[HSE06] UAu2 in Cmmm, +1% biaxial strain in the (001) plane: calculated band gap = 0.00 eV
[PBEsol] Li2HgSiS3Se in Cm, Cm order with 67% unlike pairs: calculated band gap = 1.57 eV
[BEEF-vdW] C₁₂H₆Se₆ in C2/c: calculated band gap = 1.03 eV
[r2SCAN] intermetallic Hf₅IrGa₂ in I4/mmm: calculated band gap = 0.00 eV
[HSE06] Na₂SeS in P6₃mc, under biaxial strain of +0.8% in the (101̄0) plane: calculated band gap = 1.84 eV
[HSE06+D3(BJ)] C2N2S4 in P21/c: calculated band gap = 3.97 eV
[PBEsol] intermetallic Mg₂Sc₂Pt₃ in R3̄m, under biaxial strain of +1.5% in the (0001) plane: calculated band gap = 0.00 eV
[PBEsol] FeAu2In2 in P-3m1: calculated band gap = 0.00 eV
[PBEsol+D3] cadmium zinc sulfide Cd₃ZnS₄ in R3̄m (remark: doubtful: the gap is so narrow that the bands may be crossed or inverted): calculated band gap = 0.07 eV
[HSE06] Mn2Cr3AlS8 in R-3m: calculated band gap = 1.90 eV
[HSE06+D3(BJ)] C16H14IN3O2 in P1: calculated band gap = 3.95 eV
[PBEsol] TaCoAg2Al4 in P4/mmm: calculated band gap = 0.00 eV
[HSE06] intermetallic Co₆Fe₃Al₂In in Immm, -2.25% [100] uniaxial strain, lateral dimensions fixed: calculated band gap = 0.00 eV
[LDA] Cu₂GeAs₂ in I4̄2d: calculated band gap = 0.00 eV
[PBEsol] intermetallic NiRuAl₃ in Cmmm: calculated band gap = 0.00 eV
[HSE06] iron iridium palladium germanide Fe₄IrPdGe₂ in P4̄m2: calculated band gap = 0.00 eV
[PBEsol+DMFT] intermetallic VSn₂ in Fddd: calculated band gap = 0.00 eV
[mTASK] Bi2Ge2O7 in C2/m: calculated band gap = 3.46 eV
[r2SCAN] intermetallic Ba₃Al₂In₄ in C2/m, pressure: 1.5 GPa: calculated band gap = 0.00 eV
[AM05] iron manganese silicide Fe₅MnSi₂ in P4̄m2: calculated band gap = 0.00 eV
[HSE06] Cu₄KRbCl₄I₂ in Pm, under biaxial strain of +4.5% in the (100) plane: calculated band gap = 3.39 eV
[SOGGA11-X] Zn₃CdS₂Se₂ in Cmm2: calculated band gap = 4.26 eV
[PBEsol] NiCo₃Ti₂SiGe₃ in P1, -2% [100] uniaxial strain: calculated band gap = 0.00 eV
[GW (G₀W₀@HSE06)] Ag₅Se₂Cl in C2/m: calculated band gap = 2.07 eV